o-hafnium oxide [Pca2₁], scandium-titanium pair (Sc_Hf–Ti_Hf), charge 0, spin 1/2, about C1 symmetry, nucleus: Hf with 7 O at 2.02 to 2.30 Å, 2.3 Å from the atom with the most spin by DD-PBE0 on HSE06 geometries (remark: hardly checked against measurements for such a metal; a lower, rearranged state exists; the electron may be partly the host's own; the isotropic part lacks core polarization) => A_iso(¹⁷⁷Hf) -12.9 MHz, dipolar ¹⁷⁷Hf hyperfine coupling constant T (A∥ = a_iso + 2T) -0.53 MHz
HZO [Pc], carbon-lanthanum pair (C_O–La_Zr), polar orthorhombic phase, Hf and Zr in alternate (001) planes, charge 0, spin 1/2, on the O site with 1 Hf and 2 Zr at a mean 2.11 Å, about C1 symmetry, nucleus: Hf with 6 O at 1.99 to 2.28 Å and 1 C at 2.16 Å, 2.16 Å from the atom with the most spin by HSE (remark: the isotropic part lacks core polarization) => A_iso(¹⁷⁷Hf) -12.8 MHz, dipolar ¹⁷⁷Hf hyperfine coupling constant T (A∥ = a_iso + 2T) 0.57 MHz
HfSiO4 [I41/amd], La on Hf's site next to P on Si's site, charge +1, spin 1/2, about C2v symmetry, nucleus: Hf with 8 O at 2.08 to 2.34 Å, 2.15 Å from the atom with the most spin, mean of 2 alike by DD-PBE0 on HSE06 geometries (remark: the isotropic part lacks core polarization) => A_iso(¹⁷⁷Hf) -15.4 MHz, dipolar ¹⁷⁷Hf hyperfine coupling constant T (A∥ = a_iso + 2T) 2.76 MHz
monoclinic zirconia, hafnium-lanthanum pair (Hf_Zr–La_Zr), charge 0, spin 1/2, about C1 symmetry, nucleus: Hf with 7 O at 2.02 to 2.50 Å, part of the defect, 2.04 Å from the atom with the most spin by HSE (remark: a lower, rearranged state exists; the isotropic part lacks core polarization) => A_iso(¹⁷⁷Hf) -22.0 MHz, dipolar ¹⁷⁷Hf hyperfine coupling constant T (A∥ = a_iso + 2T) -0.90 MHz